## a free-standing (111) film of 5 cation layers cut from polar orthorhombic (Pca21) HfO2, polar axis c, with 2 × (O replaced by NH) on each face per 45 Å² cell
PBEsol on r²SCAN+rVV10 geometries results
remark: not checked against measurements; includes the effect of the field from its faces' net charge
area-normalized excess energy ΔE/2A (average of both faces, relative to the crystal and free NH₃ and H₂O at 0 K): 2.016 J/m^2
E − E_ref (ref.: bulk monoclinic P21/c with isolated NH₃ and H₂O at 0 K): 625.3 meV per cation
substitution energy relative to the clean slab, per O replaced by NH, with NH₃ as reactant and H₂O as by-product (negative if exothermic): 0.833 eV

## amorphous InGaZnO4, O atom (bonded to 1 In, 1 Ga and 1 Zn; 3.05 Å from the defect) at an O vacancy holding one H (charge +1; as H on metal; the missing O was bonded to 2 Ga and 1 Zn; nearest metals Ga at 1.8 Å, Zn at 2.0 Å, Ga at 2.8 Å, In at 2.9 Å and In at 3.4 Å)
HSE06 on r²SCAN geometries results
remark: such values missed their lab check; a learned potential made the glass; includes a lasting rearrangement of the glass
¹⁷O C_Q: 5.37 MHz

## pristine TiN(100), reaction MoO2Cl2 → MoO2Cl* + Cl* at a full inhibitor layer of butylphosphonic acid (bound by BuPO3H2 → PC4H10O3* + ½ H2; 5.6 per nm²), 1.78 nm² periodic slab model
rev-vdW-DF2//r²SCAN+rVV10 results
remark: not checked against measurements; from a constrained structure, not a true saddle; its electronic state is in doubt
transition-state energy relative to the separated reactants: 6.10 eV
barrier height measured from the adsorbed state: 6.53 eV
increase in TS energy caused by the inhibitor, relative to the uninhibited surface, each at its best site: 9.35 eV

## AlH2Cp adsorbed on Al/Sc-terminated Al3Sc(111)
rev-vdW-DF2 results
remark: some starts fell apart, so it may be short-lived
longest C–C bond in the adsorbed species: 1.46 Å
r_max(Al–H), adsorbate-internal bonds: 1.74 Å

## Ge(100)-(2×1) with one H on each dimer atom and adsorbed AlCl₃, undissociated, 0.78 molecules/nm²
ωB97M-V//r²SCAN+rVV10 results
remark: not checked against measurements
energy of adsorption from half an isolated Al₂Cl₆ molecule: -0.23 eV

## dissociation of SiCl₃N(C(CH₃)(NCH(CH₃)₂))(CH(CH₃)₂)* into iPr-amd* and SiCl₃* on Si-terminated CoSi₂(111), iPr-amd: N,N'-diisopropylacetamidinate
r²SCAN+rVV10//rev-vdW-DF2 results
remark: the same calculation in rev-vdW-DF2 missed its lab check; a lower path, on which other bonds change too, may exist
transition-state energy relative to the gas-phase reactant: 2.07 eV

## c-boron monoarsenide, substitutional antimony on the boron site, N_defect = 1E+20 cm-3, zero defect charge
r²SCAN + T-matrix and Boltzmann transport results
remark: this method missed its lab check; rough, as its electronic state depends on the k-points; rough, as an atom is too loosely held to be harmonic
lattice thermal conductivity (T = 300 K, boundary mean free path Λb = 20 nm): 16.9 W/(m·K)
lattice thermal conductivity (T = 300 K, boundary mean free path Λb = 100 nm): 38.7 W/(m·K)
lattice thermal conductivity (T = 300 K, boundary mean free path Λb = 1000 nm): 60.8 W/(m·K)

## bare GaAs(110) surface, reaction Zn(CH3)2(g) → ZnCH3* + CH3* (dissociative adsorption; ZnCH3 goes to the As atom and CH3 to the Ga atom) at two top atoms that surface each other across a trough (bare Ga and bare As), 1.35 nm² simulation cell
r²SCAN+rVV10 results
zero-point vibrational energy (ZPVE) correction to the barrier height, measured from the adsorbed state: -0.02 eV
zero-point energy correction to the transition-state energy relative to the separated reactants: 0.02 eV
change in zero-point energy on adsorption, before reaction: 0.04 eV
zero-point correction to ΔE_rxn, from the separated reactants to the product: 0.05 eV

## single Rh atom on freestanding graphene with an alternating N/O-substituted divacancy of 4 rim atoms, as adsorbed, periodic sheet model with 70 atoms
r²SCAN+rVV10 results
electron work function at the surface on the atom's side: 3.79 eV

## gas-phase reaction AlHF2 → AlF + HF
transition-state theory on PBE0-D3(BJ) with Lindemann falloff results
remark: the same calculation in ωB97M-V missed its lab check on main-group rates
log10 of the pressure-dependent rate constant in s⁻¹ at 300 °C and 100 Pa of N₂: -15.0

## Zn in place of one Al atom 4.1 Å below the Al/Co-terminated CoAl(110) surface
BEEF-vdW on rescaled rev-vdW-DF2 geometries results
remark: the same calculation in rev-vdW-DF2 missed its lab check on pure metals
E_f(Zn_Al) with respect to solid Zn and Al: 1.24 eV

## gas-phase dissociative ionization e⁻ + Ge(OH)(dmamp) → Ge(dmamp) + OH⁺ + 2 e⁻, dmamp: 1-dimethylamino-2-methyl-2-propoxo
PBE0-D3(BJ)//ωB97X-D3(BJ) results
remark: not checked against measurements
0 K thermochemical limit for the reaction: 17.22 eV

## oxidation of the Si–Ge bond in the SiGe cluster model SiH(OH)₂-GeH₃ by H₂O₂ in aqueous solution, extra explicit H2O: 3, etchant: 1 mol/L, reaction type: multistep oxidation
LC-ωPBE-D3(BJ)/SMD//B3LYP-D4 results
remark: this method missed its lab check
Gibbs free energy of association of the separated reactants into the reactant complex at 25 °C: 25.5 kJ mol⁻¹
free energy of intermediate 1 (adduct) at 25 °C with respect to the separated reactants: 84.2 kJ mol⁻¹
ΔG of the second intermediate vs. separated reactants (adduct, 25 °C): 56.5 kJ mol⁻¹
Gibbs energy of the third transition state relative to the separated reactants (Ge-O forms, Si-Ge breaks, O-O breaks and H transfer, 25 °C): 116.8 kJ/mol
ΔG(separated reactants → product complex) at 25 °C: -453.2 kJ mol⁻¹

## a-InGaZnO (In:Ga:Zn = 1:1:4), In atom (bonded to 6 O; to 5 O without the defect; 1.85 Å from the defect) at an O vacancy (charge +2; the missing O was bonded to 2 In, 1 Ga and 1 Zn; nearest metals In at 1.9 Å, Zn at 2.0 Å, Ga at 2.4 Å, In at 2.6 Å and Zn at 3.2 Å)
HSE06 on r²SCAN geometries results
remark: such values missed their lab check, which had only other elements; a learned potential made the glass
QCC C_Q for In-115: 222 MHz

## gas-phase reaction Al(N(CH3)2)Cl2 → AlHCl2 + CH3NCH2
r²SCAN-D4//PBE0-D3(BJ) results
remark: the same calculation in ωB97M-V missed its lab check on main-group barriers; the saddle lies below the separated products
ΔH‡ at 298 K for one step: 148.6 kJ mol⁻¹

## CN on Rh(211), periodic surface cell of 1.07 square nanometres
RPBE//rev-vdW-DF2 results
average formation energy ΔE_form per adsorbed species at 0.9 adsorbates/nm², with gaseous CH₄, NH₃ and H₂ as references: 1.94 eV
average formation energy ΔE_form per adsorbed species at 2.8 adsorbates/nm², with gaseous CH₄, NH₃ and H₂ as references: 1.97 eV
average formation energy ΔE_form per adsorbed species at 3.7 adsorbates/nm², with gaseous CH₄, NH₃ and H₂ as references: 2.22 eV
average formation energy ΔE_form per adsorbed species at 5.6 adsorbates/nm², with gaseous CH₄, NH₃ and H₂ as references: 2.42 eV
average formation energy ΔE_form per adsorbed species at 7.5 adsorbates/nm², with gaseous CH₄, NH₃ and H₂ as references: 2.67 eV
average formation energy ΔE_form per adsorbed species at 8.4 adsorbates/nm², with gaseous CH₄, NH₃ and H₂ as references: 2.82 eV

## H atom elimination from GeHBr upon gas-phase electron capture to leave the GeBr⁻ anion
B2GP-PLYP-D3(BJ)//ωB97X-D3(BJ) results
remark: not checked against measurements
0 K thermochemical limit for the reaction: 1.36 eV

## Al(NMe2)3 adsorbed on α-quartz SiO2(0001) with 9.7 geminal silanols per nm², coverage 0.70 per nm², intact
rev-vdW-DF2//r²SCAN+rVV10 results
remark: the same calculation in r2SCAN+rVV10 missed its lab check; counts from the monomer, though the vapour can be largely dimers; at best metastable, as a reacted form is lower in r2SCAN+rVV10
adsorption energy (negative if bound): -0.31 eV

## c-boron nitride, nitrogen self-interstitial, most favourable atomic arrangement for each defect charge
hybrid DFT (HSE06) results
remark: not checked against measurements
lowest eigenvalue of the elastic dipole tensor in charge state +1, with the Fermi level at the VBM (positive for lattice expansion): 18.4 eV
intermediate principal value of the elastic dipole tensor (positive = expansive) for charge state +1, Fermi level at the VBM: 18.4 eV
elastic dipole tensor, max. principal value (q = +1, EF at VBM, > 0 for expansion): 41.2 eV

## CaCu2Si2 [I4/mmm]
hybrid DFT (HSE06) results
remark: not checked against measurements
ballistic conductance per unit area across the (001) plane: 0.672 ×10¹⁵ S/m²
ballistic conductance per unit area across the (100) plane: 0.559 ×10¹⁵ S/m²
ballistic conductance per unit area across the (110) plane: 0.554 ×10¹⁵ S/m²
ballistic conductance per unit area across the (101) plane: 0.586 ×10¹⁵ S/m²
ballistic conductance per unit area across the (111) plane: 0.568 ×10¹⁵ S/m²
ballistic conductance per area, mean over all planes: 0.605 ×10¹⁵ S/m²

## Si(111), with one H on each top Si atom, then modified (H replaced by F: 0.9 per nm²), recoil ejection of F from the surface, kick along the outward normal to the F atom, which has 1 F-Si bond to the surface and is outermost, 1.15 nm² cell at 0 K
DFT (r2SCAN) results
remark: Bader's method divides the host's own bonds unreliably
average Bader charge on the bonded Si neighbours prior to recoil: 0.65 e

## copper [Fm3̄m, No. 225], (111) cleavage through a layer of substitutional Sn on Cu sites, Sn areal density 4.52 nm⁻², i.e. 1 per 4 in-plane primitive cells, uncharged cell, interlayer spacing 2.06 Å at the cut
r²SCAN+rVV10 on r²SCAN geometries results
remark: the same calculation in r2SCAN missed its lab check
relaxed ΔW_sep per Sn atom (bulk-to-surface E_seg, negative if embrittling): -1.62 eV
change in relaxed work of separation ΔW_sep/W_sep,0 relative to the pure crystal: -31.6 %

## CH₂N_ads → HCN_ads + H_ads on silicon-terminated Mo₅Si₃(110)
RPBE//rev-vdW-DF2 results
remark: not checked against measurements
reaction energy with each species adsorbed separately: 0.45 eV

## polar orthorhombic Hf₀.₅Zr₀.₅O₂ (space group 29) with a cation-site Ce fraction of 6.25%, (001) epitaxial film, 0% biaxial strain, alloy modeled by one Hf₁₅Zr₁₅Ce₂O₆₄ SQS
r²SCAN+rVV10 results
effective coordination number of Ce: 6.7
mean bond length of cerium atoms: 2.264 Å
effective coordination number of Hf: 6.8
mean bond length of hafnium atoms: 2.135 Å
effective coordination number of Zr: 6.7
mean bond length of zirconium atoms: 2.147 Å